[r2SCAN+rVV10] SrSbS3 (#9): ΔE_f = -1.11 eV atom⁻¹
[r2SCAN+U] Bi2Co2Ga2O9 (#55): ΔE_f = -1.59 eV atom⁻¹
[r2SCAN+rVV10] RhTeI (#12): ΔE_f = -0.42 eV atom⁻¹
[BEEF-vdW] IrPd2Zn3 (#65): ΔE_f = -0.45 eV atom⁻¹
[DFT (r2SCAN)] Ba2BiSbO6 (Fm-3m): ΔE_f = -2.23 eV atom⁻¹
[DFT (r2SCAN)] AcBeGe (#187): ΔE_f = -0.59 eV atom⁻¹
[DFT (r2SCAN)] ZrRhSi (Pnma): ΔE_f = -1.16 eV atom⁻¹
[r2SCAN+rVV10] LiTiON (#164): ΔE_f = -2.21 eV atom⁻¹
[DFT (r2SCAN)] Y3Ni2Si3 (#63): ΔE_f = -0.85 eV atom⁻¹
[DFT (r2SCAN)] YNiIn (#189): ΔE_f = -0.55 eV atom⁻¹
[DFT (r2SCAN)] Rh7Ga8 (#139): ΔE_f = -0.65 eV atom⁻¹
[DFT (r2SCAN)] BaBr2·2H2O (P4/nmm): ΔE_f = -1.53 eV atom⁻¹; vs measured: BaBr2(H2O)2 (C2/c): formation enthalpy = -1366.1 kJ/mol (298 K)
[r2SCAN+rVV10] ThNI (#129): ΔE_f = -2.06 eV atom⁻¹
[DFT (r2SCAN)] LaNdAl4 (#191): ΔE_f = -0.52 eV atom⁻¹
[DFT (r2SCAN)] Ca3GeO5 (#186): ΔE_f = -2.87 eV atom⁻¹
[DFT (r2SCAN)] Ti3Mo2Si3 (#193): ΔE_f = -0.68 eV atom⁻¹